DFT results

Ag3PSe4 (Pmn2_1) | r2SCAN | piezoelectric d coefficient for hydrostatic loading 3.4 pC/N | minimum principal converse piezoelectric coefficient d with the field along the polar axis -7.86 pC/N | largest shear piezoelectric strain constant 16.7 pC/N | maximum thickness-shear electromechanical coupling coefficient k² 3.8 %
scandium metaphosphate (ScP3O9) (Cc) | r2SCAN | piezoelectric d coefficient for hydrostatic loading 0.81 pC/N | largest shear piezoelectric strain constant 0.8 pC/N | maximum thickness-shear electromechanical coupling coefficient k² 0.0 %
Cs2Te3 (Cmc2_1) | r2SCAN+rVV10 | piezoelectric d coefficient for hydrostatic loading 20.9 pC/N | minimum principal converse piezoelectric coefficient d with the field along the polar axis -4.6 pC/N | largest shear piezoelectric strain constant 31.2 pC/N | maximum thickness-shear electromechanical coupling coefficient k² 7.9 %
chalcopyrite copper aluminum ditelluride | r2SCAN | piezoelectric d coefficient for hydrostatic loading 0.0 pC/N | largest shear piezoelectric strain constant 1.3 pC/N | maximum thickness-shear electromechanical coupling coefficient k² 0.1 % | figure of merit for sensing in a substrate-clamped film 0.5 GV/m
tetracalcium trialuminate (Ca4Al6O13) (I-43m) | r2SCAN | piezoelectric d coefficient for hydrostatic loading 0.0 pC/N | largest shear piezoelectric strain constant 8.6 pC/N | maximum thickness-shear electromechanical coupling coefficient k² 4.9 %
zinc-blende beryllium oxide | r2SCAN | piezoelectric d coefficient for hydrostatic loading 0.0 pC/N | largest shear piezoelectric strain constant 0.2 pC/N | maximum thickness-shear electromechanical coupling coefficient k² 0.0 % | figure of merit for sensing in a substrate-clamped film 0.9 GV/m
Mg4CdS5 (I-4m2) | r2SCAN | piezoelectric d coefficient for hydrostatic loading 0.0 pC/N | largest shear piezoelectric strain constant 10.4 pC/N | maximum thickness-shear electromechanical coupling coefficient k² 4.9 % | figure of merit for sensing in a substrate-clamped film 5.2 GV/m
Mg2GaSbO6 (R3) | r2SCAN | piezoelectric d coefficient for hydrostatic loading 0.71 pC/N | minimum principal converse piezoelectric coefficient d with the field along the polar axis 0.0 pC/N | largest shear piezoelectric strain constant 2.5 pC/N | maximum thickness-shear electromechanical coupling coefficient k² 0.5 %
B3 aluminum arsenide | r2SCAN | piezoelectric d coefficient for hydrostatic loading 0.0 pC/N | largest shear piezoelectric strain constant 1.2 pC/N | maximum thickness-shear electromechanical coupling coefficient k² 0.1 %
CsBaCoF6 (F-43m) | r2SCAN+U | piezoelectric d coefficient for hydrostatic loading 0.0 pC/N | largest shear piezoelectric strain constant 27.2 pC/N | maximum thickness-shear electromechanical coupling coefficient k² 9.5 %
La3GaO6 (Cmc21) | r2SCAN+rVV10 | piezoelectric d coefficient for hydrostatic loading 1.5 pC/N | minimum principal converse piezoelectric coefficient d with the field along the polar axis -0.5 pC/N | largest shear piezoelectric strain constant 5.3 pC/N | maximum thickness-shear electromechanical coupling coefficient k² 0.7 %
KNa2ErI6 (C2) | r2SCAN+rVV10 | piezoelectric d coefficient for hydrostatic loading 1.4 pC/N | minimum principal converse piezoelectric coefficient d with the field along the polar axis -2.98 pC/N | maximum thickness-shear electromechanical coupling coefficient k² 0.9 %